AlH3(NMe3) adsorbed on α-cristobalite SiO2(101) with 4.9 single silanols per nm² (molecular adsorbate, areal density 0.61 nm⁻²) was studied in rev-vdW-DF2//r2SCAN+rVV10 (remark: the same calculation in r2SCAN+rVV10 missed its lab check), where its adsorption energy (negative if bound) equals -0.82 eV.